## Pca2_1 ZrO2 (101) slab in vacuum (8 cation layers), c-axis polarization, 5 H2O added to each side of the slab, in-plane cell area 37 Å²
r²SCAN+rVV10 results
remark: not checked against measurements; includes the effect of the field from its faces' net charge; it may have no barrier to the lower form; only metastable
excess normal force per unit width per face along the 5.06 Å cell edge (positive in tension): -1.92 N/m
half the slab's total excess 2D stress perpendicular to the 5.06 Å lattice vector (tensile positive): -0.82 N/m
magnitude of the excess stress σxy per face (x along the 5.06 Å cell edge): 0.37 N/m